Formula  Symmetry  Theory  Result
La3RhCu  P21/c, no. 14  r2SCAN meta-GGA  La 5d partial density of states at the Fermi level per eV per La atom 0.96; La 4f partial density of states at the Fermi level per eV per La atom 0.092; Rh 4d partial density of states at the Fermi level per eV per Rh atom 0.18; Cu 3d partial density of states at the Fermi level per eV per Cu atom 0.070
CaAl  I4/mmm, no. 139  r2SCAN meta-GGA  Ca 3d partial density of states at the Fermi level per eV per Ca atom 0.39; Al 3p partial density of states at the Fermi level per eV per Al atom 0.57
La3Ta2P2N4  I4/mmm, no. 139  r2SCAN meta-GGA  La 5d partial density of states at the Fermi level per eV per La atom 0.11; La 4f partial density of states at the Fermi level per eV per La atom 0.044; Ta 5d partial density of states at the Fermi level per eV per Ta atom 0.36; P 3p partial density of states at the Fermi level per eV per P atom 0.13; N 2p partial density of states at the Fermi level per eV per N atom 0.029
Ca2Pd6InB  C2/m  r2SCAN meta-GGA  Ca 3d partial density of states at the Fermi level per eV per Ca atom 0.20; Pd 4d partial density of states at the Fermi level per eV per Pd atom 0.14; In 5s partial density of states at the Fermi level per eV per In atom 0.043; In 5p partial density of states at the Fermi level per eV per In atom 0.55; B 2p partial density of states at the Fermi level per eV per B atom 0.49